First-principles data

compound	system	method	remark	¹¹⁵In nuclear quadrupole coupling constant [MHz]
c-In2O3	cadmium substitutional on indium, charge 0, spin 1/2, on the In site with 6 O at a mean 2.19 Å, about C2 symmetry, nucleus: In with 6 O at 2.13 to 2.24 Å, 2.24 Å from the atom with the most spin, mean of 2 alike	PBEsol on HSE06 geometries	the sign means little, as η is near 1	98.3